Simulation summary

crystal  symmetry  system  method  remark  result
ZrAu₃  Pmmn  -  TASK  -  electronic density of states near the Fermi level (within about 0.4 eV) 0.417 states/eV per atom
HfTiS₂Se₂  Pm  atomically thin sheet, 1 monolayer  r²SCAN+rVV10  doubtful: it includes the strain energy of another functional's geometry  E_form -1.5 eV atom⁻¹
Nb₂CSe₂  C2/m  -  HSE06+D3(BJ)  -  cell volume per atom 16 A^3/atom
LaYZn4Ga4  Cmmm  -  DFT (r2SCAN)  -  average distance from La to its 16 nearest neighbors 3.298 Å
Au₇Zn  Fm3̄m  lithium at the zinc position, 1/4 substitution  hybrid DFT (HSE06)  -  ΔE_sub -0.7 eV
Y₂CS  R3̄m  neutral sulfur vacancy, 28 atoms/cell  DFT (r2SCAN)  -  average outward displacement of the defect's nearest neighbors 0.024 Å; largest displacement of a host atom 0.030 Å
Rh₅Cu(010) surface  C2/m  7.5 Å thick  HISS  -  calculated electronic band gap 0.0 eV
Zr₂VTe₆  -  neutral tellurium vacancy (next to 3 Zr) in a sheet, 27 atoms/cell  DFT (PBEsol)  doubtful  M_tot per cell 5.236 μB
Cd₃S₂Se(010) surface  Fdd2  6.3 Å thick  hybrid DFT (HSE06)  -  surface energy σ 0.4 J/m^2
In₃Se₄  R3̄m  manganese at the indium position (3-fold site), 1/12 substitution  r²SCAN+D3(BJ)  -  ΔE_sub -0.4 eV
CsAuTeSe₂(001) surface  C2/c  14.5 Å thick  DFT (PBEsol)  -  calculated electronic band gap 1.2 eV
M-type GdTaO₄(010) surface  C2/c  11.0 Å thick  DFT (r2SCAN)  -  ionization potential 7.3 eV